Computed values

diamond cubic Si (space group Fd-3m), complex of a substitutional boron impurity and a substitutional platinum impurity, charge -1, Cs symmetry, local vibrational mode: the highest of 3, mainly a stretch of Si-B by PBEsol at r2SCAN's lattice => vibrational wavenumber in the harmonic approximation using a cell with 64 sites and a single k point 710 cm⁻¹
amorphous SiO2 surface model (OH coverage = 4.1 nm⁻²), band of the symmetric C-H stretch of CH3 bonded to N (2 modes per cell) at the reacting site after the step O-H* + O-Hf(C5H5)(NMe2)2* → (O)2Hf(C5H5)(NMe2)* + HNMe2 (earlier: HfCp(NMe2)3 binds at O-H and loses NMe2 as HNMe2), 1.5 nm² cell by GGA-PBEsol (remark: such values missed their lab check in r2SCAN+rVV10; one small patch, and a learned potential made the glass; the product may have lower forms) => intensity-weighted centroid of the harmonic frequencies 2873 cm⁻¹
beta-Si3N4 (space group P63/m), complex of a boron substitutional on silicon and a carbon substitutional on silicon, charge +1, Cs symmetry, local vibrational mode: the 2nd highest of 4 found about its light atoms by r²SCAN (remark: further local modes may be missing) => harmonic vibrational frequency 1216 cm⁻¹, harmonic frequency with ¹³C substituted for ¹²C at the defect C atom 1187 cm⁻¹
monoclinic HfO2 (space group P21/c), C on O's site next to C on O's site, charge 0, at a 4-fold site of O and a 3-fold site of O, C1 symmetry, local vibrational mode: the only one, mainly a stretch of C-C by HSE06 at r2SCAN's lattice (remark: its lab check passed, but had no case like this) => harmonic vibrational frequency 1362 cm⁻¹
hydroxylated α-Al2O3(0001), with 15.3 bridging OH per nm², band of the antisymmetric Mo-F stretch of F bonded to Mo (mixed with the bend of OH bonded to two Al; the lower in wavenumber of 2 such; one mode per cell) at the reacting site after the step O-H* + MoF6 → O-MoF5* + HF, 1.4 nm² cell by r2SCAN+rVV10 (remark: such values missed their lab check in r2SCAN+rVV10; the product may have lower forms; less sure, as it couples to atoms that were held) => harmonic frequency 552 cm⁻¹